Computed values

We ran r2SCAN with HSE06's shift on amorphous Si₂₃.₁Sr₁₅.₄O₆₁.₅ (remark: a learned potential made the glass) and found that its calculated Tauc optical gap is 6.16 eV and its n at 633 nm is 1.616.
When amorphous GaSbTe (atomic ratio Ga:Sb:Te = 8:48:44) is calculated with r2SCAN with HSE06's shift (remark: a learned potential made the glass; this method failed a lab check: Tauc gap, between like materials), the calculated Tauc optical gap is 0.422 eV.
We ran r2SCAN with HSE06's shift on amorphous AsSbTeSe (atomic ratio As:Sb:Te:Se = 6:50:20:24) (remark: a learned potential made the glass; this method failed a lab check: Tauc gap, between like materials) and found that its calculated Tauc optical gap is 0.632 eV.
We ran r2SCAN with HSE06's shift on amorphous Al₁₃.₄Nb₇.₉Hf₇.₂Ti₅.₈O₆₅.₈ (remark: a learned potential made the glass) and found that its calculated Tauc optical gap is 4.36 eV and its n at 633 nm is 2.071.
We ran r2SCAN with HSE06's shift on amorphous GeTeS (atomic ratio Ge:Te:S = 47:20:33) (remark: a learned potential made the glass; this method failed a lab check: Tauc gap, between like materials) and found that its calculated Tauc optical gap is 0.815 eV.
When amorphous GeTeSe (atomic ratio Ge:Te:Se = 34:33:33) is calculated with r2SCAN with HSE06's shift (remark: a learned potential made the glass; this method failed a lab check: Tauc gap, between like materials), the calculated Tauc optical gap is 0.851 eV.
We ran r2SCAN with HSE06's shift on amorphous Hf₁₇Ti₁₆.₃O₆₆.₇ (remark: a learned potential made the glass) and found that its calculated Tauc optical gap is 4.17 eV and its n at 633 nm is 2.278.
When amorphous La₁₆Nb₁₁.₃Ti₆.₈O₆₅.₉ is calculated with r2SCAN with HSE06's shift (remark: a learned potential made the glass), the calculated Tauc optical gap is 4.56 eV and the n at 633 nm is 2.129.
We ran r2SCAN with HSE06's shift on amorphous Zr76Sr18Sc6 oxynitride with 20% N (remark: a learned potential made the glass) and found that its calculated Tauc optical gap is 3.76 eV and its n at 633 nm is 2.258.
We ran r2SCAN with HSE06's shift on amorphous Hf₂₀.₃Zr₇.₉Mg₃.₄Ti₂.₈O₆₅.₅ (remark: a learned potential made the glass) and found that its calculated Tauc optical gap is 4.69 eV and its n at 633 nm is 2.104.
When amorphous Ge30Sb20Te50 is calculated with r2SCAN with HSE06's shift (remark: a learned potential made the glass; this method failed a lab check: Tauc gap, between like materials), the calculated Tauc optical gap is 0.459 eV.
We ran r2SCAN with HSE06's shift on amorphous Al50Ta36Si14 oxide (remark: a learned potential made the glass) and found that its calculated Tauc optical gap is 4.99 eV and its n at 633 nm is 1.809.
We ran r2SCAN with HSE06's shift on amorphous Zr–Hf–O–N (26.2 at.% Zr, 11.8 at.% Hf, 34.1 at.% O and 27.9 at.% N) (remark: a learned potential made the glass) and found that its calculated Tauc optical gap is 3.01 eV and its n at 633 nm is 2.544.
We ran r2SCAN with HSE06's shift on amorphous Al₂₃Zr₉.₁Mg₇.₅O₆₀.₃ (remark: a learned potential made the glass) and found that its calculated Tauc optical gap is 5.50 eV and its n at 633 nm is 1.822.
We ran r2SCAN with HSE06's shift on Al2O3–Ta2O5–ZrO2–SiO2 glass (32.5 mol% Al2O3, 30.1 mol% Ta2O5, 29.3 mol% ZrO2, 8.1 mol% SiO2) (remark: a learned potential made the glass) and found that its calculated Tauc optical gap is 5.00 eV and its n at 633 nm is 1.963.
We ran r2SCAN with HSE06's shift on amorphous Ta₂₂.₂Ti₄.₁Hf₃.₃O₇₀.₄ (remark: a learned potential made the glass) and found that its calculated Tauc optical gap is 4.52 eV and its n at 633 nm is 2.153.
When amorphous Ge₅SiSe₄ is calculated with r2SCAN with HSE06's shift (remark: a learned potential made the glass; this method failed a lab check: Tauc gap, between like materials), the calculated Tauc optical gap is 0.764 eV.
When amorphous Hf56Zr39Al5 oxide is calculated with r2SCAN with HSE06's shift (remark: a learned potential made the glass), the calculated Tauc optical gap is 5.27 eV and the n at 633 nm is 2.115.
When amorphous SbPSeS (atomic ratio Sb:P:Se:S = 37:15:26:22) is calculated with r2SCAN with HSE06's shift (remark: a learned potential made the glass; this method failed a lab check: Tauc gap, between like materials), the calculated Tauc optical gap is 1.18 eV.
We ran r2SCAN with HSE06's shift on amorphous Hf₁₇.₁Ta₁₄O₆₉ (remark: a learned potential made the glass) and found that its calculated Tauc optical gap is 4.91 eV and its n at 633 nm is 2.099.
We ran r2SCAN with HSE06's shift on amorphous GeAsTe (atomic ratio Ge:As:Te = 48:5:47) (remark: a learned potential made the glass; this method failed a lab check: Tauc gap, between like materials) and found that its calculated Tauc optical gap is 0.425 eV.
When amorphous SiTeSe (atomic ratio Si:Te:Se = 31:32:37) is calculated with r2SCAN with HSE06's shift (remark: a learned potential made the glass; this method failed a lab check: Tauc gap, between like materials), the calculated Tauc optical gap is 1.62 eV.
We ran r2SCAN with HSE06's shift on amorphous Pb₉.₂La₂.₆Te₂₅O₆₃.₂ (remark: a learned potential made the glass) and found that its calculated Tauc optical gap is 3.47 eV and its n at 633 nm is 2.184.
We ran r2SCAN with HSE06's shift on amorphous Sn₂₀.₃In₇.₁Si₅Zn₃.₂O₆₄.₄ (remark: a learned potential made the glass) and found that its calculated Tauc optical gap is 2.67 eV and its n at 633 nm is 1.977.